HfSi₂Zr [P2₁/m] was studied in PET-OMat-S (machine-learned potential), where its min. optical phonon freq. at Γ (imag. as negative) equals 114.7 cm-1. fluorite-type F₂Pb was studied in LDA, where its min. optical phonon freq. at Γ (imag. as negative) equals 130.4 cm-1, its mean high-frequency relative permittivity equals 3.444, its direction-averaged n(0) equals 1.856 and its optical birefringence (extraordinary minus ordinary) equals 0.000. As measured, it has an electronic permittivity of 2.9 (fluorite, approximate value) and a refractive index of 1.7415 (cubic, single crystal, at 1000 nm). InSnTe₂ [P4/mmm] (ε_biax = +1% in the (001) plane) was studied in LDA, where its min. optical phonon freq. at Γ (imag. as negative) equals 32.07 cm-1. Within GGA-PBE, a 2D sheet of Se₂Sn (+3% in-plane biaxial strain) is found to have a min. optical phonon freq. at Γ (imag. as negative) of 103.6 cm-1.